Simulation summary

* Sr2HfZrO6 (space group P4/mmm): MACE-MPA-0 (machine-learned potential) formation energy per atom -3.44 eV/atom
* Mg6ZnO7 (space group R-3m): DFT (PBE) formation energy per atom -2.48 eV/atom
* ScNbO4 (space group P-4m2): DFT (PBEsol) formation energy per atom -3.04 eV/atom
* rocksalt YS: DFT (PBEsol) formation energy per atom -2.16 eV/atom